Calculated properties

When the (01-18) face of delafossite CuTaN2 (R-3m, rhombohedral) (terminated by N over CuTa, from the bulk band edges) is calculated with r²SCAN, the electron affinity is 4.32 eV. When the (1 1 0) face of YCrO4F (C2/m, monoclinic) (terminated by F over O, from the bulk band edges) is calculated with HSE, the electron affinity is 6.18 eV. When the (0 0 1) face of Cu2MgSnTe4 (I-4, tetragonal) (terminated by a half layer of CuSn over 2 Te, from the bulk band edges) is calculated with HSE, the electron affinity is 4.69 eV. We ran HSE on the (0 0 1) face of Y4N2Te3 (P21/c, monoclinic) (terminated by Te over 2 Te, from the bulk band edges) and found that its electron affinity is 3.28 eV. When the (0 0 1) face of RbVO2(SeO4)·3H2O (P21, monoclinic) (terminated by O over H, from the bulk band edges) is calculated with HSE, the electron affinity is 3.76 eV. When the (103) surface of La2Mn2O3Se2 (I4/mmm) (ending in Se over O, from the bulk band edges) is calculated with HSE, the electron affinity is 2.28 eV. When the (0 1 0) face of RuSbTe (P21, monoclinic) (terminated by Te over Ru, from the bulk band edges) is calculated with HSE, the electron affinity is 3.79 eV. When the (1 0 0) face of Ba2In2O5 (Pmm2, orthorhombic) (terminated by Ba2O2 over In2O3, from the bulk band edges) is calculated with r²SCAN, the electron affinity is 1.62 eV.